## La3PSe2 (space group No. 12), neutral missing Se atom (site 2 of 3), 36-atom cell, μi = μi(pure element)
DFT-HSE06 results
remark: doubtful: it includes the strain energy of another functional's geometry
E_f: 4.75 eV

## ordered In0.25Ga0.375Al0.375Sb (space group No. 1), neutral O interstitial, 32-atom cell, μi = μi(pure element)
DFT (LDA) results
remark: doubtful: it includes the strain energy of another functional's geometry
E_f: -2.79 eV

## Zr3InB (space group No. 221), neutral missing Zr atom, 35-atom cell, μi = μi(pure element)
DFT-PBEsol results
E_f: 3.54 eV

## Ag14GaGe (space group No. 38), neutral N interstitial, 32-atom cell, μi = μi(pure element)
WC results
remark: doubtful: it includes the strain energy of another functional's geometry
E_f: 1.54 eV

## ordered Hg0.6Zn0.4Se (space group No. 8), neutral missing Zn atom (site 2 of 2), 30-atom cell, μi = μi(pure element)
DFT-r2SCAN results
remark: doubtful
E_f: 3.08 eV

## Ti2RuPt5 (space group No. 55), neutral Ti on the Ru site, 32-atom cell, μi = μi(pure element)
DFT-r2SCAN results
E_f: -0.71 eV

## ordered InP0.5Sb0.5 (space group No. 46), neutral missing Sb atom (site 2 of 2), 32-atom cell, μi = μi(pure element)
MS-B86bl results
remark: doubtful: it includes the strain energy of another functional's geometry
E_f: 1.56 eV

## Ti4MoSi3 (space group Cmmm), neutral Ti vacancy, 32-atom cell, from the pure elements
DFT-r2SCAN results
E_f: 1.60 eV

## Ba3Zr2TiO9 (space group P-3m1), neutral Ba interstitial, 30-atom cell, from the pure elements
r²SCAN+D3(BJ) results
E_f: 8.19 eV

## AuAg4In7 (space group No. 38), neutral missing Ag atom, 24-atom cell, μi = μi(pure element)
PET-MAD-S 1.6 (machine-learned potential) results
E_f: 0.27 eV

## In5AlAs3Sb3 (space group No. 156), neutral missing As atom (site 2 of 3), 36-atom cell, μi = μi(pure element)
PET-OMat-S (machine-learned potential) results
E_f: 2.02 eV

## Pb3CdSe3Te (space group No. 160), neutral Pb on the Te site, 32-atom cell, μi = μi(pure element)
PET-OMat-S (machine-learned potential) results
E_f: 2.21 eV

## 312 MAX phase Zr3C2Sn, neutral missing C atom, 36-atom cell, μi = μi(pure element)
DFT-HSE06 results
remark: doubtful: it includes the strain energy of another functional's geometry
E_f: 2.93 eV

## Pb2SSe (space group P4/mmm), neutral Se-on-S antisite, 32-atom cell, from the pure elements
PET-OMat-S (machine-learned potential) results
E_f: -0.08 eV

## V2TaNb2C5 (space group No. 12), neutral missing C atom (next to 2 Nb and 4 V), 30-atom cell, μi = μi(pure element)
DFT-r2SCAN results
E_f: -0.01 eV

## Y5Si3 (space group No. 140), neutral missing Y atom (8-fold site), supercell of 32 atoms, under yttrium-rich conditions
DFT-PBEsol results
remark: doubtful: it relaxed to a cell whose proportions differ from the given one's by over 8%
E_f: 1.94 eV

## Hf6TiN7 (space group No. 148), neutral Ti on the Hf site, 28-atom cell, μi = μi(pure element)
PET-OMAD-S (machine-learned potential) results
E_f: 0.05 eV

## CaMg6Cu6 (space group No. 12), neutral missing Mg atom (site 3 of 3), 26-atom cell, μi = μi(pure element)
DFT-HSE06 results
remark: doubtful: it includes the strain energy of another functional's geometry
E_f: 0.86 eV

## Hf4Ti2CN5 (space group No. 156), neutral N on the C site, 48-atom cell, μi = μi(pure element)
PET-OMat-S (machine-learned potential) results
E_f: -1.60 eV

## YPt2Ge (space group No. 194), neutral Pt on the Ge site, 32-atom cell, μi = μi(pure element)
PET-OMAD-S (machine-learned potential) results
E_f: 0.80 eV

## Ba7Bi3O2 (space group No. 139), neutral N interstitial, 24-atom cell, μi = μi(pure element)
DFT (LDA) results
remark: doubtful: it includes the strain energy of another functional's geometry
E_f: -0.47 eV

## alpha-lithium nitridovanadate, neutral vanadium on the Li site (next to 4 Li, 4 N and 2 V), 48-atom cell, μi = μi(pure element)
DFT (LDA) results
remark: doubtful: it includes the strain energy of another functional's geometry
E_f: 1.82 eV

## NaSr3TaO6 (space group No. 167), neutral Ta on the Na site, 44-atom cell, μi = μi(pure element)
MACE-MPA-0 (machine-learned potential) results
E_f: 3.65 eV

## La5InTe4 (space group No. 87), neutral missing Te atom, 30-atom cell, μi = μi(pure element)
DFT-PBEsol results
E_f: 4.17 eV